## Cu3Ag (I4/mmm), on the lattice of Pd3Ag
WC results
density of electronic states g(E) within roughly 0.2 eV on either side of the Fermi level: 0.310 states/eV per atom
⟨v_F⟩: 10.89 10⁵ m/s